{"compound": "ReGaSi", "space_group": "P4/nmm", "method": "DFT-PBE", "E_f [eV per atom]": -0.29}
{"compound": "NaGaS2", "space_group": "I-42d", "method": "DFT-HSE06", "computed minimum vertical gap between the valence and conduction bands [eV]": 3.80}
{"compound": "lanthanum chromite", "space_group": "R3̄", "method": "DFT-PBE", "maximum atomic magnetic moment μ_max [μ_B]": 2.40, "spontaneous magnetization [T]": 0.00, "min(E_non-FM) − EFM [meV per magnetic atom]": -1, "lab value": "LaCrO3 (Pnma): ordered moment 2.45 μB (for Cr, 4.2 K)"}
{"compound": "HgSc₂Se₄", "space_group": "P2/m", "method": "r2SCAN+rVV10", "E_f [eV per atom]": -1.39}
{"compound": "Na₂Tl₃Te₃", "space_group": "I4̄2m", "method": "DFT-r2SCAN", "density [g/cc]": 6.81, "decomposition energy ΔEd (compound minus competing phases) [meV/atom]": 64, "cohesive energy of the solid [eV per atom]": 2.47, "N(EF) [per eV per atom]": 0.25}
{"compound": "RbKAu2", "space_group": "I41/amd", "method": "DFT-PBE", "magnetization M [μB per atom]": 0.00}
{"compound": "BeB₃O₅F", "space_group": "Pc", "method": "an optimally tuned hybrid", "computed band gap [eV]": 11.86}
{"compound": "mercury telluride", "space_group": "C2/c", "method": "DFT-r2SCAN", "density [g/cc]": 8.14, "decomposition energy ΔEd (compound minus competing phases) [meV/atom]": 64, "cohesive energy of the solid [eV per atom]": 1.50, "lab value": "HgTe (F-43m): density 8.17 g/cm³, cohesive energy 295 kJ/mol (heats of formation)"}